Computed values

We ran GGA-PBEsol on tetragonal NaMgAs (space group P4/nmm) (-1% isotropic strain within the (001) plane) and found that its lowest optical phonon frequency at Γ (imaginary shown as negative) is 91.52 1/cm, its average lattice thermal conductivity at room temperature is 2.926 W/(m·K), its phonon thermal conductivity κph in the plane normal to c at room temperature is 3.509 W/(m·K), its lattice thermal conductivity parallel to c (300 K) is 1.762 W/(m·K) and its average κL at room temperature (isotopically pure) is 2.984 W/(m·K).
We ran r²SCAN on rhombohedral K4CdSb2 (space group R-3m) and found that its average volume per atom is 45 Å3/atom.
When C15 ZrMo2 (space group Fd-3m) (at a pressure of 2.5 GPa) is calculated with GGA-PBEsol, the electron-phonon coupling constant λ is 0.293 and the conduction-electron mean free path at room temperature is 9.580 nm.
In experiments on unstrained Na2S (Fm-3m), the density is 1.856 g/cm³ (293 K). We ran GGA-PBEsol on antifluorite Na2S (space group Fm-3m) (-2% isotropic strain within the (001) plane) and found that its D_calc is 1.944 g/cm3, its ⟨dNN⟩ is 2.788 Å, its shortest S–neighbor distance in the first coordination shell is 2.788 Å, its longest center-to-vertex distance in the S coordination polyhedron is 2.788 Å and its ε⊥ (normal to the (001) plane) is 1.250 %.
We ran LDA on MgCd2Se3 (space group I-4m2) and found that its average volume per atom is 27 Å3/atom.
When Ta2Si (space group I4/mcm) is calculated with MACE-MPA-0 (machine-learned potential), the average volume per atom is 16 Å3/atom.
We ran GGA-PBEsol on tetragonal PbZnSe2 (space group P-4m2) and found that its average volume per atom is 30 Å3/atom.
We ran GGA-PBE on tetragonal ScInN2 (space group P-4m2) and found that its electron effective mass m* is 0.26 m0.